First-principles data

| Formula | Symmetry | System | Theory | Energy relative to the unstrained cell [meV/atom] | Mean in-plane stress, positive in tension [GPa] |
|---|---|---|---|---|---|
| tetragonal potassium sodium scandium fluoride (K₂NaScF₆) | P4/mmm | +0.8% biaxial strain in the (110) plane | PBE | 0.268 | 0.723 |